Calculated properties

RbNaPuCl<sub>6</sub> (P-31c) was studied in r2SCAN+U, where its E<sub>hull</sub> equals 5 meV/atom and its crystallographic density D<sub>x</sub> equals 3.06 g/cc.